Simulation summary

Calculations on Ti3Ru (P4/mmm) with WC (remark: doubtful: it includes the strain energy of another functional's geometry) yield a ΔE relative to Immm of 45.32 meV atom⁻¹. Calculations on Mo1 Ti3 (No. 74) with GGA-PBEsol yield a ΔE relative to Immm of 62.08 meV atom⁻¹. With SevenNet-0 (machine-learned potential), we obtain for Pb2 S3 Sn1 (No. 71) (initial space group Imm2) (remark: doubtful: the cell's symmetry or starting geometry may have kept it from a lower structure) a ΔE relative to Immm of 0.00 meV atom⁻¹.